* Hg2PoTe (I-42d): r2SCAN+rVV10 atomic volume 36.3 Å³ per atom
* Ta4Ge3As5 (P-42m), gap: HSE06, wavelength: 365, period: 100, width: 30, height: 150: PBEsol, with independent particles refractive index n of the film at 365 nm 3.90, 365 nm k value of the film 2.89
* Cd2Sn2SbP3 (C2): r2SCAN+rVV10 atomic volume 27.3 Å³ per atom
* CuBiO2 (P21/c), temperature: 300: Boltzmann equation in PET-MAD, on a structure that the potential relaxed and DFT didn't mean lattice thermal conductivity κL at room temperature (BTE, machine learning potential) 2.23 W/m·K, κph at room temperature along the most thermally conductive direction, from the BTE using a machine learning potential (MLP) 3.24 W/m·K, Boltzmann-transport lattice thermal conductivity κl along the poorest-conducting direction at room temperature from a machine-learned force field 1.19 W/m·K, κL,max/κL,min at room temperature (MLIP, BTE) 2.73, isotopically pure mean κL at room temperature (MLIP, BTE) 2.23 W/m·K, average phonon broadening relative to mode frequency at room temperature from the BTE with a machine-learning force field 2.86 %
* t-lithium iron(III) oxide (Pna21): r2SCAN+U, with HSE06's ε∞ ε(0) 7.7
* GaLiGe2N4 (I-42m), temperature: 300: r²SCAN κL,c(300 K) from DFT (r2SCAN) + phonon BTE 75.06 W/m·K, r2SCAN isotope effect P = (κ_pure − κ_nat)/κ_nat on the lattice thermal conductivity at room temperature 13.7 %
* Be3V2O8 (R3), (0001) surface: r²SCAN (remark: may be polar) surface formation energy 0.95 J/m^2
* Sc6O5N (Pmmm): linear response in r2SCAN electron-phonon coupling constant λ 0.87
* MgZnBr4 (I41cd), (112) surface: r²SCAN surface formation energy 0.18 J/m^2
* VPd2 (Immm): r²SCAN heat of formation -0.31 eV per atom
* (0001)-oriented CaTl2S2 surface (R-3m): r2SCAN+rVV10 valence band maximum below the vacuum level 4.42 eV
* Nb2LiO4 (P-3m1): r²SCAN heat of formation -2.53 eV per atom